RPBE on r2SCAN+rVV10 geometries gives one In atom on free-standing graphene with a single C vacancy, at 2% biaxial tension (remark: not checked against measurements; assumes that the spin changes freely) a ΔE‡ for passage through the sheet, relative to the landing site of 3.34 eV.
r2SCAN+rVV10 predicts that one N atom on free-standing graphene with a 21.8° tilt boundary of pentagons and heptagons (remark: r2SCAN+rVV10 missed the one such barrier measured; bonds of the sheet break open; only between two bound sites, not for getting free; leaving the opening costs more) has an activation barrier for migration from the landing site through the 2D layer of 1.06 eV.
RPBE on r2SCAN+rVV10 geometries gives one Cd atom on free-standing monolayer 1T-TiS2 with one S vacancy in the upper face (remark: not checked against measurements) a penetration barrier from above, relative to the landing site of 2.25 eV and an activation energy for passing through the sheet from below, starting from the landing site of 1.71 eV.
r2SCAN+rVV10 gives Cd adatom on free-standing 1L 1H-MoSe<sub>2</sub> with one top-face Se atom exchanged for O (remark: not checked against measurements) a penetration barrier from above, relative to the landing site of 4.96 eV and an activation energy for passing through the sheet from below, starting from the landing site of 4.68 eV.
RPBE on r2SCAN+rVV10 geometries gives one Nb atom on free-standing monolayer 1T-HfSe2 with two Se vacancies, one in each face and as close as they can be (remark: not checked against measurements; the empty opening is metastable) a ΔE‡ for passage through the sheet, relative to the landing site of 1.43 eV.
rev-vdW-DF2 on r2SCAN+rVV10 geometries gives one Sr atom on free-standing monolayer 1H-MoS2 with a 21.8° tilt boundary of pentagons and heptagons, with Mo-Mo bonds (remark: not checked against measurements; assumes that the spin changes freely) a ΔE‡ for passage through the sheet, relative to the landing site of 6.69 eV.